DFT results

[DD-r2SCANH with spin-orbit coupling] tetragonal RbICl4 (#140): theoretical bandgap = 4.15 eV
[GW (G₀W₀@r2SCAN)] triclinic BaGa2GeSe6 (BGGSe) (#1), start: r²SCAN: theoretical bandgap = 3.21 eV [observed: BaGa2GeSe6 (trigonal, R3): band gap 2.22 eV]
[r2SCAN+U+rVV10] rhombohedral MnFeCl4 (#166) (remark: the magnetic order is undecided): net magnetic moment μ = 0.17 μ_B/atom
[r2SCAN] PbCrO(BO3) (Pnma): maximum atomic magnetic moment μ_max = 2.37 Bohr magnetons, net magnetization = 0.00 T, lowest energy among non-FM spin configurations, referenced to FM = -4 meV per magnetic atom
[r2SCAN+D4] tetragonal ZrP2S6 (#84): volumetric mass density = 2.67 g/cm³, ΔE vs. competing phases = -15 meV per atom
[r2SCAN] hexagonal Hf5Pd3 (#193): theoretical bandgap = 0.00 eV
[r2SCAN] cubic RbNbF6 (rubidium hexafluoroniobate(V)) (#225): volume per atom = 26.3 Å³/atom
[r2SCAN+rVV10] orthorhombic CuHgTeI (#26): formation energy per atom = -0.18 eV atom⁻¹
[HSE06] tetragonal Cs2BaSnTe4 (#121): theoretical bandgap = 1.93 eV
[r2SCAN] cubic LuNiP (#216): volumetric mass density = 8.90 g/cm³, ΔE vs. competing phases = 251 meV per atom, E_coh = 5.16 eV atom⁻¹
[r2SCAN+rVV10] monoclinic SrI2 (strontium diiodide) (#12): formation energy per atom = -1.90 eV atom⁻¹ [observed: SrI2 (Pbca): formation enthalpy -567 kJ/mol (298 K)]
[r2SCAN] cubic HfH3 (hafnium trihydride) (#225): volume per atom = 6.7 Å³/atom
[r2SCAN] trigonal SrBe2As2 (#164): volumetric mass density = 4.43 g/cm³, ΔE vs. competing phases = -79 meV per atom
[r2SCAN] cubic AcPaO4 (#227): volume per atom = 14.9 Å³/atom
[r2SCAN+rVV10] triclinic Cu3Mn2O4F2 (#2): theoretical bandgap = 0.19 eV
[r2SCAN] orthorhombic Cm2Mn2Ga (#71): formation energy per atom = -0.20 eV atom⁻¹